| formula | system | functional | shortest Cr-C distance (center to ligand) [Å] | longest Cr-C distance (center to ligand) [Å] | Cr-N distance [Å] | Cp-Cr-N angle [degrees] |
|---|---|---|---|---|---|---|
| gaseous CrCp(NH2)⁺ | quartet, cation of: amido(cyclopentadienyl)chromium | ωB97X-D3(BJ) | 2.171 | 2.241 | 1.800 | 145 |